Simulation summary

## adsorbed Mo(C6H6)(CO)3 on Mo(110)
rev-vdW-DF2 results
ΔE_ZPE upon adsorption: -0.07 eV
total net Bader charge summed over the adsorbate atoms: -2.74 e
work-function difference between the surface with and without the adsorbate, one adsorbate per 1.75 nm²: -0.91 eV
highest unscaled harmonic adsorbate frequency ω_max: 3120 1/cm

## cyclo[CH2CH2CH2CHCH] on the (111) face of C54 TiSi2, Si-terminated
rev-vdW-DF2 results
ΔE_ZPE upon adsorption: 0.03 eV
total net Bader charge summed over the adsorbate atoms: -1.13 e
work-function difference between the surface with and without the adsorbate, one adsorbate per 1.36 nm²: -0.50 eV
highest unscaled harmonic adsorbate frequency ω_max: 3000 1/cm

## adsorbed CF4 on Rh(211)
rev-vdW-DF2 results
ΔE_ZPE upon adsorption: 0.02 eV
total net Bader charge summed over the adsorbate atoms: -0.05 e
work-function difference between the surface with and without the adsorbate, one adsorbate per 1.07 nm²: -0.07 eV
highest unscaled harmonic adsorbate frequency ω_max: 1186 1/cm

## Al/Co-terminated CoAl(110) with adsorbed HCN
rev-vdW-DF2 results
ΔE_ZPE upon adsorption: 0.07 eV
total net Bader charge summed over the adsorbate atoms: -1.38 e
work-function difference between the surface with and without the adsorbate, one adsorbate per 0.91 nm²: -0.26 eV
highest unscaled harmonic adsorbate frequency ω_max: 2980 1/cm

## SiCl3CH3 adsorbed on Si-terminated tetragonal MoSi2(112)
rev-vdW-DF2 results
ΔE_ZPE upon adsorption: 0.01 eV
total net Bader charge summed over the adsorbate atoms: -0.03 e
work-function difference between the surface with and without the adsorbate, one adsorbate per 1.24 nm²: 0.03 eV
highest unscaled harmonic adsorbate frequency ω_max: 3033 1/cm

## CH2CCH2 adsorbed on Ru(10-11)
rev-vdW-DF2 results
ΔE_ZPE upon adsorption: -0.03 eV
total net Bader charge summed over the adsorbate atoms: -0.61 e
work-function difference between the surface with and without the adsorbate, one adsorbate per 0.93 nm²: -0.57 eV
highest unscaled harmonic adsorbate frequency ω_max: 2986 1/cm

## SiClF3(ads) on IrSi(011) (b < a < c setting) with outermost Si layer
rev-vdW-DF2 results
ΔE_ZPE upon adsorption: 0.02 eV
total net Bader charge summed over the adsorbate atoms: -0.05 e
work-function difference between the surface with and without the adsorbate, one adsorbate per 1.57 nm²: 0.00 eV
highest unscaled harmonic adsorbate frequency ω_max: 958 1/cm

## Al/Rh-terminated RhAl(110) with adsorbed AlH(CH3)Cl
rev-vdW-DF2 results
ΔE_ZPE upon adsorption: 0.02 eV
total net Bader charge summed over the adsorbate atoms: 0.24 e
work-function difference between the surface with and without the adsorbate, one adsorbate per 1.01 nm²: 0.02 eV
highest unscaled harmonic adsorbate frequency ω_max: 3012 1/cm

## SiFI3 adsorbed on Ni-terminated δ-Ni2Si(100) (axes b < a < c)
rev-vdW-DF2 results
ΔE_ZPE upon adsorption: 0.01 eV
total net Bader charge summed over the adsorbate atoms: 0.08 e
work-function difference between the surface with and without the adsorbate, one adsorbate per 1.05 nm²: -0.39 eV
highest unscaled harmonic adsorbate frequency ω_max: 841 1/cm

## Br adatom on the Si-terminated (10-12) surface of TaSi2
rev-vdW-DF2 results
ΔE_ZPE upon adsorption: 0.02 eV
total net Bader charge summed over the adsorbate atoms: -0.57 e
work-function difference between the surface with and without the adsorbate, one adsorbate per 1.53 nm²: -0.11 eV
highest unscaled harmonic adsorbate frequency ω_max: 163 1/cm

## NbCl5 adsorbed on the Si-terminated NbSi2(10-12) surface
rev-vdW-DF2 results
ΔE_ZPE upon adsorption: 0.03 eV
total net Bader charge summed over the adsorbate atoms: -1.52 e
work-function difference between the surface with and without the adsorbate, one adsorbate per 1.53 nm²: 0.59 eV
highest unscaled harmonic adsorbate frequency ω_max: 326 1/cm

## Al(CH3)2Br adsorbed on the Al-terminated Al3Ti(110) surface
rev-vdW-DF2 results
remark: an adsorbate has partly split; some starts fell apart, so it may be short-lived
ΔE_ZPE upon adsorption: 0 eV
total net Bader charge summed over the adsorbate atoms: -0.74 e
work-function difference between the surface with and without the adsorbate, one adsorbate per 1.4 nm²: 0.26 eV
highest unscaled harmonic adsorbate frequency ω_max: 2989 1/cm

## adsorbed WO2Cl on W(110)
rev-vdW-DF2 results
ΔE_ZPE upon adsorption: 0.02 eV
total net Bader charge summed over the adsorbate atoms: -1.47 e
work-function difference between the surface with and without the adsorbate, one adsorbate per 1.14 nm²: 0.35 eV
highest unscaled harmonic adsorbate frequency ω_max: 701 1/cm

## adsorbed Al(N(CH3)2)(C2H5)2 on the mixed Al–Sc-terminated (111) facet of Al3Sc
rev-vdW-DF2 results
ΔE_ZPE upon adsorption: 0.01 eV
total net Bader charge summed over the adsorbate atoms: -0.49 e
work-function difference between the surface with and without the adsorbate, one adsorbate per 1.16 nm²: -0.57 eV
highest unscaled harmonic adsorbate frequency ω_max: 3001 1/cm

## Co(CO)4 adsorbed on Si-terminated CoSi2(111)
rev-vdW-DF2 results
ΔE_ZPE upon adsorption: 0.06 eV
total net Bader charge summed over the adsorbate atoms: -0.83 e
work-function difference between the surface with and without the adsorbate, one adsorbate per 1.12 nm²: -0.06 eV
highest unscaled harmonic adsorbate frequency ω_max: 2053 1/cm

## CH3CH(CH3)NCCH2 adsorbed on the Si-terminated NiSi2(111) surface
rev-vdW-DF2 results
ΔE_ZPE upon adsorption: 0.06 eV
total net Bader charge summed over the adsorbate atoms: -1.84 e
work-function difference between the surface with and without the adsorbate, one adsorbate per 1.15 nm²: -0.58 eV
highest unscaled harmonic adsorbate frequency ω_max: 3020 1/cm

## CF4 adsorbed on Ir(111)
rev-vdW-DF2 results
ΔE_ZPE upon adsorption: 0.02 eV
total net Bader charge summed over the adsorbate atoms: -0.04 e
work-function difference between the surface with and without the adsorbate, one adsorbate per 1.03 nm²: -0.07 eV
highest unscaled harmonic adsorbate frequency ω_max: 1189 1/cm

## Ni/Si-terminated NiSi(111) with adsorbed CH3CH(CH3)NCHCH3
rev-vdW-DF2 results
ΔE_ZPE upon adsorption: 0.07 eV
total net Bader charge summed over the adsorbate atoms: -1.37 e
work-function difference between the surface with and without the adsorbate, one adsorbate per 1.16 nm²: -0.84 eV
highest unscaled harmonic adsorbate frequency ω_max: 3039 1/cm

## CH3CH(CH3)CH3 adsorbed on Hf/N-terminated HfN(100)
rev-vdW-DF2 results
remark: the program warned about an electronic state
ΔE_ZPE upon adsorption: 0.01 eV
total net Bader charge summed over the adsorbate atoms: -0.09 e
work-function difference between the surface with and without the adsorbate, one adsorbate per 1.03 nm²: -0.36 eV
highest unscaled harmonic adsorbate frequency ω_max: 3006 1/cm

## CO adsorbed on Al-terminated RuAl(100)
rev-vdW-DF2 results
ΔE_ZPE upon adsorption: 0.05 eV
total net Bader charge summed over the adsorbate atoms: -0.51 e
work-function difference between the surface with and without the adsorbate, one adsorbate per 1.07 nm²: 0.24 eV
highest unscaled harmonic adsorbate frequency ω_max: 1943 1/cm

## SiF2I2 adsorbed on Si-terminated Mo3Si(110)
rev-vdW-DF2 results
remark: some starts fell apart, so it may be short-lived
ΔE_ZPE upon adsorption: -0.01 eV
total net Bader charge summed over the adsorbate atoms: -0.61 e
work-function difference between the surface with and without the adsorbate, one adsorbate per 1.35 nm²: 0.54 eV
highest unscaled harmonic adsorbate frequency ω_max: 871 1/cm

## CH3 on (010)-oriented ScSi with a mixed Sc/Si terminating layer (crystal axes chosen so that c < a < b)
rev-vdW-DF2 results
remark: the program warned about an electronic state
ΔE_ZPE upon adsorption: 0.1 eV
total net Bader charge summed over the adsorbate atoms: -0.67 e
work-function difference between the surface with and without the adsorbate, one adsorbate per 1.16 nm²: 0.14 eV
highest unscaled harmonic adsorbate frequency ω_max: 2946 1/cm

## WBr4 surface species on an WSi2(112) slab (tetragonal, Si-terminated)
rev-vdW-DF2 results
remark: the surface itself rearranges
ΔE_ZPE upon adsorption: 0.02 eV
total net Bader charge summed over the adsorbate atoms: -0.92 e
work-function difference between the surface with and without the adsorbate, one adsorbate per 1.24 nm²: 0.53 eV
highest unscaled harmonic adsorbate frequency ω_max: 204 1/cm

## atomic I adsorbed on Ru/Si-terminated CsCl-type RuSi(110)
rev-vdW-DF2 results
ΔE_ZPE upon adsorption: 0.01 eV
total net Bader charge summed over the adsorbate atoms: -0.23 e
work-function difference between the surface with and without the adsorbate, one adsorbate per 0.97 nm²: -0.03 eV
highest unscaled harmonic adsorbate frequency ω_max: 115 1/cm

## Si/Ti-terminated Ti5Si3(0001) with adsorbed C2H2
rev-vdW-DF2 results
remark: the program warned about an electronic state
ΔE_ZPE upon adsorption: 0.07 eV
total net Bader charge summed over the adsorbate atoms: -1.69 e
work-function difference between the surface with and without the adsorbate, one adsorbate per 1.44 nm²: -0.19 eV
highest unscaled harmonic adsorbate frequency ω_max: 2996 1/cm

## AlH(CH3)Cl adsorbed on Al-terminated θ-CuAl2(001)
rev-vdW-DF2 results
ΔE_ZPE upon adsorption: 0.04 eV
work-function difference between the surface with and without the adsorbate, one adsorbate per 1.46 nm²: 0.04 eV
highest unscaled harmonic adsorbate frequency ω_max: 3017 1/cm

## adsorbed AlH3 on Co(0001)
rev-vdW-DF2 results
remark: some starts fell apart, so it may be short-lived
ΔE_ZPE upon adsorption: 0.03 eV
total net Bader charge summed over the adsorbate atoms: 0.30 e
work-function difference between the surface with and without the adsorbate, one adsorbate per 0.85 nm²: -0.68 eV
highest unscaled harmonic adsorbate frequency ω_max: 1357 1/cm

## CH3OH adsorbed on Si-terminated PtSi(011) (axes b < a < c)
rev-vdW-DF2 results
ΔE_ZPE upon adsorption: 0.06 eV
total net Bader charge summed over the adsorbate atoms: -0.04 e
work-function difference between the surface with and without the adsorbate, one adsorbate per 1.58 nm²: -0.71 eV
highest unscaled harmonic adsorbate frequency ω_max: 3429 1/cm

## SiH2Cl2 adsorbed on Si-terminated MnP-type RhSi(011) (axes b < a < c)
rev-vdW-DF2 results
remark: some starts fell apart, so it may be short-lived
ΔE_ZPE upon adsorption: -0.01 eV
total net Bader charge summed over the adsorbate atoms: -0.02 e
work-function difference between the surface with and without the adsorbate, one adsorbate per 1.58 nm²: -0.13 eV
highest unscaled harmonic adsorbate frequency ω_max: 2194 1/cm

## adsorbed CH3C(O)CHO on Cu(111)
rev-vdW-DF2 results
ΔE_ZPE upon adsorption: 0.04 eV
total net Bader charge summed over the adsorbate atoms: -0.88 e
work-function difference between the surface with and without the adsorbate, one adsorbate per 0.9 nm²: -0.37 eV
highest unscaled harmonic adsorbate frequency ω_max: 3027 1/cm

## ZrI3 adsorbed on Si-terminated ZrSi2(021) (axes c < a < b)
rev-vdW-DF2 results
ΔE_ZPE upon adsorption: 0.02 eV
total net Bader charge summed over the adsorbate atoms: 0.02 e
work-function difference between the surface with and without the adsorbate, one adsorbate per 0.92 nm²: 0.06 eV
highest unscaled harmonic adsorbate frequency ω_max: 204 1/cm

## Al/Ir-terminated IrAl(110) with adsorbed HF
rev-vdW-DF2 results
ΔE_ZPE upon adsorption: 0.02 eV
total net Bader charge summed over the adsorbate atoms: -0.16 e
work-function difference between the surface with and without the adsorbate, one adsorbate per 1.02 nm²: 0.01 eV
highest unscaled harmonic adsorbate frequency ω_max: 2921 1/cm